Calculated properties

2D heterostructure PtSSe/WSSe | r2SCAN+rVV10 with HSE06 band edges (remark: this method failed a lab check: barrier for holes) | valence band discontinuity ΔE_v (positive if higher in WSSe): 0.743 eV
2D heterostructure PtTeSe/WSi2N4 | r2SCAN+rVV10 with HSE06 band edges (remark: this method failed a lab check: barrier for holes) | valence band discontinuity ΔE_v (positive if higher in WSi2N4): -0.0889 eV
2D heterostructure PbI2/MoO3 | r2SCAN+rVV10 with HSE06 band edges (remark: unreliable, as it has next to no gap; this method failed a lab check: barrier for holes) | valence band discontinuity ΔE_v (positive if higher in MoO3): -2.39 eV
2D heterostructure HfSeS/HfSe2 | r2SCAN+rVV10 with HSE06 band edges (remark: this method failed a lab check: barrier for holes) | valence band discontinuity ΔE_v (positive if higher in HfSe2): 0.259 eV